First-principles data

Formula & Symmetry & Functional & Compression modulus [GPa] \\
\hline
Na17CaMg18RhBi17 & Cm & r2SCAN+rVV10 & 28 \\